Computed values

crystal, symmetry, theory, ΔE_f [eV atom⁻¹]
In2Al2NSb3, P3m1, PET-MAD-S 1.6 (machine-learned potential), 0.0
ScAgTe2, P-421m, MS-B86bl, -0.8
Ti2Pt2GePb, R3m, PBEsol, -0.7
delafossite CuGaO2, -, MACE-MPA-0 (machine-learned potential), -1.5